Computed values

BEEF-vdW gives the Nb-Zn-Ga compound NbZn2Ga (P4/mmm) (remark: without LO-TO splitting) a top optical phonon of 238 cm-1.

HISS gives ordered In0.25Al0.75P0.75As0.25 (P3m1) a lowest optical phonon at the zone centre (negative if imaginary) of 62.14 cm⁻¹.